First-principles data

Formula	Case	Functional	Remark	Result
free pair of neutral silicon and strontium atoms	ΔE = E_pair − ΣE_atom, lowest electronic state identified	scalar-relativistic MP2	not checked against measurements	interatomic potential at 2 Å 2.663 eV; interatomic potential at 2.2 Å 1.243 eV; interatomic potential at 2.4 Å -0.197 eV; interatomic potential at 2.6 Å -0.956 eV
free pair of neutral argon and rubidium atoms	ΔE = E_pair − ΣE_atom, lowest electronic state identified	scalar-relativistic Hartree-Fock	not checked against measurements	interatomic potential at 0.2 Å 12091.3 eV; interatomic potential at 0.25 Å 7397.4 eV; interatomic potential at 0.3 Å 4833.8 eV; interatomic potential at 0.35 Å 3351.1 eV; interatomic potential at 0.4 Å 2426.7 eV; interatomic potential at 0.45 Å 1751.1 eV
free pair of neutral iron and osmium atoms	ΔE = E_pair − ΣE_atom, lowest electronic state identified	scalar-relativistic MP2	not checked against measurements; lacks spin-orbit coupling, which matters here; less sure, as one determinant describes the pair poorly	interatomic potential at 1.8 Å -0.039 eV; interatomic potential at 2 Å -1.426 eV
free pair of neutral iodine and xenon atoms	ΔE = E_pair − ΣE_atom, lowest electronic state identified	scalar-relativistic CCSD(T)	not checked against measurements	interatomic potential at 0.8 Å 822.9 eV; interatomic potential at 0.9 Å 531.3 eV; interatomic potential at 1 Å 348.8 eV; interatomic potential at 1.1 Å 236.3 eV; interatomic potential at 1.2 Å 164.4 eV; interatomic potential at 1.3 Å 116.6 eV
free pair of neutral chromium and indium atoms	ΔE = E_pair − ΣE_atom, lowest electronic state identified	scalar-relativistic CCSD(T)	not checked against measurements	interatomic potential at 1.5 Å 20.44 eV; interatomic potential at 1.6 Å 13.69 eV; interatomic potential at 1.8 Å 5.843 eV; interatomic potential at 2 Å 2.203 eV; interatomic potential at 2.2 Å 0.175 eV; interatomic potential at 2.4 Å -0.689 eV
free pair of neutral lithium and lead atoms	ΔE = E_pair − ΣE_atom, lowest electronic state identified	scalar-relativistic r2SCAN	not checked against measurements	interatomic potential at 0.4 Å 797.0 eV; interatomic potential at 0.45 Å 578.0 eV; interatomic potential at 0.5 Å 429.8 eV; interatomic potential at 0.6 Å 253.3 eV
free pair of neutral copper and palladium atoms	ΔE = E_pair − ΣE_atom, lowest electronic state identified	scalar-relativistic LDA	not checked against measurements	interatomic potential at 0.3 Å 8397.2 eV; interatomic potential at 0.35 Å 5637.1 eV; interatomic potential at 0.4 Å 3905.0 eV; interatomic potential at 0.45 Å 2804.9 eV; interatomic potential at 0.5 Å 2043.3 eV; interatomic potential at 0.6 Å 1061.7 eV
free pair of neutral krypton and osmium atoms	ΔE = E_pair − ΣE_atom, lowest electronic state identified	scalar-relativistic MP2	not checked against measurements; lacks spin-orbit coupling, which matters here; less sure, as one determinant describes the pair poorly	interatomic potential at 2 Å 3.601 eV
an isolated pair of neutral Ti and Ru atoms	lowest electronic state found, relative to the separate atoms	scalar-relativistic Hartree-Fock	not checked against measurements	interatomic potential at 1.2 Å 37.20 eV; interatomic potential at 1.3 Å 21.99 eV; interatomic potential at 1.4 Å 13.08 eV; interatomic potential at 1.5 Å 8.201 eV; interatomic potential at 1.6 Å 5.807 eV
free pair of neutral copper and zirconium atoms	ΔE = E_pair − ΣE_atom, lowest electronic state identified	scalar-relativistic CCSD(T)	not checked against measurements; less sure, as one determinant describes the pair poorly	interatomic potential at 1 Å 114.5 eV; interatomic potential at 1.1 Å 71.53 eV; interatomic potential at 1.2 Å 44.81 eV; interatomic potential at 1.3 Å 28.01 eV; interatomic potential at 1.4 Å 17.45 eV; interatomic potential at 1.5 Å 10.81 eV
free pair of neutral phosphorus and cadmium atoms	ΔE = E_pair − ΣE_atom, lowest electronic state identified	scalar-relativistic Hartree-Fock	not checked against measurements	interatomic potential at 0.6 Å 778.3 eV; interatomic potential at 0.7 Å 480.2 eV; interatomic potential at 0.8 Å 294.2 eV; interatomic potential at 0.9 Å 179.4 eV; interatomic potential at 1 Å 112.4 eV; interatomic potential at 1.1 Å 72.71 eV
an isolated pair of neutral F and Hf atoms	lowest electronic state found, relative to the separate atoms	scalar-relativistic r2SCAN	not checked against measurements	interatomic potential at 0.2 Å 10152.2 eV; interatomic potential at 0.25 Å 6207.8 eV; interatomic potential at 0.3 Å 4016.8 eV; interatomic potential at 0.35 Å 2669.1 eV; interatomic potential at 0.4 Å 1830.6 eV; interatomic potential at 0.45 Å 1295.9 eV
free pair of neutral barium and tungsten atoms	ΔE = E_pair − ΣE_atom, lowest electronic state identified	scalar-relativistic PBE0	not checked against measurements; lacks spin-orbit coupling, which matters here	interatomic potential at 1.2 Å 133.7 eV; interatomic potential at 1.3 Å 87.46 eV; interatomic potential at 1.4 Å 57.35 eV; interatomic potential at 1.5 Å 37.09 eV; interatomic potential at 1.6 Å 23.46 eV; interatomic potential at 1.8 Å 8.648 eV
free pair of neutral nickel and zinc atoms	ΔE = E_pair − ΣE_atom, lowest electronic state identified	scalar-relativistic Hartree-Fock	not checked against measurements	interatomic potential at 0.6 Å 690.4 eV; interatomic potential at 0.7 Å 412.2 eV; interatomic potential at 0.8 Å 250.2 eV; interatomic potential at 0.9 Å 152.3 eV; interatomic potential at 1 Å 94.43 eV; interatomic potential at 1.1 Å 60.86 eV
an isolated pair of neutral In and Os atoms	lowest electronic state found, relative to the separate atoms	scalar-relativistic Hartree-Fock	not checked against measurements	interatomic potential at 0.4 Å 8220.8 eV; interatomic potential at 0.45 Å 5689.9 eV; interatomic potential at 0.5 Å 4062.4 eV; interatomic potential at 0.6 Å 2225.3 eV; interatomic potential at 0.7 Å 1277.7 eV; interatomic potential at 0.8 Å 750.3 eV
free pair of neutral neon and ruthenium atoms	ΔE = E_pair − ΣE_atom, lowest electronic state identified	scalar-relativistic ωB97M-V	not checked against measurements	interatomic potential at 1.8 Å 2.399 eV; interatomic potential at 2 Å 1.189 eV; interatomic potential at 2.2 Å 0.571 eV; interatomic potential at 2.4 Å 0.289 eV; interatomic potential at 2.6 Å 0.153 eV; interatomic potential at 2.8 Å 0.083 eV